Calculated properties

a collision-limit estimate on CCSD(T)//PBE0-D3(BJ) with Lindemann falloff gives the gas-phase reaction OCHNCO → HCO + NCO (remark: not checked against measurements) a log10 of an upper bound on the rate constant in s⁻¹ (300 °C, in 100 Pa of N2) of -18.8. a collision-limit estimate on ωB97M-V//PBE0-D3(BJ) with Lindemann falloff predicts that the gas-phase reaction HfF3 → HfF2 + F (remark: not checked against measurements) has a log10 of an upper bound on the rate constant in s⁻¹ (300 °C, in 100 Pa of N2) of -43.6. a collision-limit estimate on PBE0-D3(BJ) with Lindemann falloff predicts that the gas-phase reaction Cu(P(CH3)3)(acac) → Cu(acac) + P(CH3)3 (acac: acetylacetonate) (remark: not checked against measurements) has a log10 of an upper bound on the rate constant in s⁻¹ (300 °C, in 100 Pa of N2) of 1.4. a collision-limit estimate on PBE0-D3(BJ) with Lindemann falloff predicts that the gas-phase reaction Al(N(CH3)2)2(MeCp) → Al(N(CH3)2)2 + MeCp (remark: not checked against measurements) has a log10 of an upper bound on the rate constant in s⁻¹ (300 °C, in 100 Pa of N2) of -6.9. a collision-limit estimate on CCSD(T)//PBE0-D3(BJ) with Lindemann falloff gives the gas-phase reaction TiCpCl3 → TiCl3 + Cp (remark: not checked against measurements) a log10 of an upper bound on the rate constant in s⁻¹ (300 °C, in 100 Pa of N2) of -10.5. a collision-limit estimate on PBE0-D3(BJ) with Lindemann falloff predicts that the gas-phase reaction PtF3 → PtF2 + F (remark: not checked against measurements; spin-orbit coupling is treated only roughly) has a log10 of an upper bound on the rate constant in s⁻¹ (300 °C, in 100 Pa of N2) of -7.6. a collision-limit estimate on CCSD(T)//PBE0-D3(BJ) with Lindemann falloff gives the gas-phase reaction AlH(N(CH3)2)2 → AlH(N(CH3)2)(CH3N) + CH3 (remark: not checked against measurements) a log10 of an upper bound on the rate constant in s⁻¹ (300 °C, in 100 Pa of N2) of -13.2. a collision-limit estimate on CCSD(T)//PBE0-D3(BJ) with Lindemann falloff predicts that the gas-phase reaction Al(CH3CH(CH3)O)(CH3)2 → Al(CH3)2 + CH3CH(CH3)O (remark: not checked against measurements) has a log10 of an upper bound on the rate constant in s⁻¹ (300 °C, in 100 Pa of N2) of -26.6.